Computed values

HSE gives a Sb atom occupying a Si lattice site (site 1 of 2) in two-layer pseudowollastonite (calcium metasilicate) (1 in every 6 substituted) a calculated largest gap near EF of 2.067 eV, a calculated energy gap between occupied and unoccupied states of 2.067 eV, a net spin magnetisation per cell of 1 μB and a max. atomic spin moment ms of 0.275 μB.

DFT-LDA gives Al5Fe2Ti (I4/mmm, No. 139) a magnetic moment of 0.43 μ_B/atom.

vdW-DF-cx gives Hf substituting for Bi in SrBi2O6 (P-31m) (1 in 6) a net spin magnetisation per cell of 1 μB and a max. atomic spin moment ms of 0.121 μB.

MVS gives Rb4FrH5(100) surface (Immm, No. 71) (6.4 Å thick) a calculated bandgap energy of 2.81 eV.

HSE predicts that a (0001) film of Sc4Ir2Si (about 15 Å thick (on the ordered crystal's own axes)) has a calculated bandgap energy of 0.00 eV.

r²SCAN+D4 predicts that a neutral Ag-on-Cu antisite in AgCu2 (I4/mmm) (27-atom cell) has a density of states within about 0.4 eV of the Fermi energy of 0.270 states/eV per atom.

MACE-MPA-0 (machine-learned potential) predicts that Ga3Co4Cr (P4/mmm, No. 123) has a formation energy per atom of -0.18 eV/atom.

DFT-LDA gives ScBa2O4(001) surface (I4/mmm, No. 139) (13.2 Å thick) a density of states within about 0.2 eV of the Fermi energy of 1.237 states/eV per atom.

MACE-MPA-0 (machine-learned potential) gives ZrBi2AgLiO4Se2 (I-4m2, No. 119) a volume per atom of 16.3 Å³/atom.

r²SCAN+D3(BJ)-ATM gives MoNa2F6 (P-31m, No. 162) a max. atomic spin moment ms of 1.290 μB.

TM predicts that an Au atom occupying a Pd lattice site in NiPd2Sc3 (P4/mmm, No. 123) (1 in every 8 substituted) has a density of states within about 0.4 eV of the Fermi energy of 0.704 states/eV per atom.

SCAN+rVV10 predicts that a neutral Ca monovacancy in CaKRbH4 (I4mm, No. 107) (simulation box of 35 atoms) has a calculated largest gap near EF of 1.546 eV and a calculated energy gap between occupied and unoccupied states of 0.069 eV.

HSE predicts that neutral interstitial Hf in Bi2Hf4AsP (P-3m1, No. 164) (simulation box of 32 atoms) has a density of states within about 0.4 eV of the Fermi energy of 0.287 states/eV per atom.

r²SCAN predicts that a neutral Mg-on-In antisite in Mg7In2 (P-31m) (27-atom cell) has a density of states within about 0.4 eV of the Fermi energy of 0.366 states/eV per atom.

r²SCAN+D3(BJ)-ATM predicts that S substituting for O in Y6In2CO (Fm-3m) (1 in 4) has an energy of substitution of 2.95 eV.

GGA-PBEsol predicts that Ni15FeMn4 (P4/mmm, No. 123) has a density of states within about 0.4 eV of the Fermi energy of 1.009 states/eV per atom, a spin polarization near the Fermi level of 6.02 %, a shear modulus (VRH average) of 110.2 GPa, a Young's modulus E in the Hill approximation of 281.3 GPa, an elastic stiffness coefficient c11 of 299.1 GPa and an elastic stiffness coefficient c12 of 166.4 GPa.